According to HSE06+D3, Hf2SnS5Se in P3m1 ((0001) biaxial strain, ε = -3%) has a strain normal to the (0001) plane of 1.285 %.
At the r2SCAN+rVV10 level, MoVTe4 in P-3m1 (+2% biaxial strain in the (0001) plane) shows a strain normal to the (0001) plane of -1.590 %.
According to DFT-PBEsol, Ge3Si3N8 in R3 (-0.75% biaxial strain in the (0001) plane) has a strain normal to the (0001) plane of 0.376 %.
At the DFT-HSE06 level, GaAl3SbAs3 in P3m1 ((0001) biaxial strain, ε = -1.2%) shows a strain normal to the (0001) plane of 0.463 %.
At the r2SCAN+D3(BJ) level, Zr4S2Se5Te in P3m1 ((0001) biaxial strain, ε = -0.75%) shows a strain normal to the (0001) plane of 0.341 %.
At the r2SCAN+D3(BJ) level, TiMo3S6Te2 in P3m1 ((0001) biaxial strain, ε = +1.6%) shows a strain normal to the (0001) plane of -0.727 %.
At the DFT-r2SCAN level, Nb6V in R-3 ((0001) biaxial strain, ε = +1.5%) shows a strain normal to the (0001) plane of -2.291 %.
According to HSE06+D3, Ca2Al2Te5 in P-3m1 ((0001) biaxial strain, ε = -1.6%) has a strain normal to the (0001) plane of 1.055 %.
At the DFT-PBEsol level, AlB2-type chromium diboride ((0001) biaxial strain, ε = -1.5%) (remark: doubtful) shows a strain normal to the (0001) plane of 2.004 %.
According to HSE06+D3, ScSiSe3 in R-3 (+1.5% biaxial strain in the (0001) plane) has a strain normal to the (0001) plane of -0.836 %.
According to r2SCAN+D3(BJ), Zr3SSe3Te2 in P3m1 ((0001) biaxial strain, ε = -1.2%) has a strain normal to the (0001) plane of 0.553 %.
At the DFT-PBEsol level, CaCo3CuB in P6/mmm ((0001) biaxial strain, ε = -1.5%) shows a strain normal to the (0001) plane of 1.282 %.
At the HSE06+D3 level, Bi2Se2Te in R3m ((0001) biaxial strain, ε = +2%) shows a strain normal to the (0001) plane of -2.051 %.
At the DFT-r2SCAN level, MgZn6S6Se in R3m ((0001) biaxial strain, ε = -2%) shows a strain normal to the (0001) plane of 1.303 %.
At the DFT-PBEsol level, CsScMnI6 in P312 ((0001) biaxial strain, ε = -1.5%) shows a strain normal to the (0001) plane of 1.728 %.
At the DFT-PBEsol level, Ti2PtAl3 in P63/mmc (+3% biaxial strain in the (0001) plane) shows a strain normal to the (0001) plane of -1.987 %.